DFT results

Calculations on RuO4 on NH/Ru(0001) at a precoverage of 7.9 NH/nm² (simulation cell of 1.02 nm² in the surface plane) with RPBE//rev-vdW-DF2 (remark: the same calculation in rev-vdW-DF2 missed its lab check on clean surfaces; the layer rearranges into a higher form than its reference, and a lower one may exist; an adsorbed state may be short-lived) yield an adsorbate binding energy (negative = attractive) of -1.08 eV.
With ωB97X-D3(BJ), we obtain for gaseous SiCl2(OSiMe3)⁺ (singlet, cation of: dichloro(trimethylsiloxo)silicon) a r(Si-Cl) (center to ligand) of 1.956 Å, a r(Si-O) (center to ligand) of 1.534 Å, a Cl-Si-Cl angle (at the central atom) of 117 degrees, a smallest Cl-Si-O angle (at the central atom) of 120 degrees and a largest Cl-Si-O angle (at the central atom) of 122 degrees.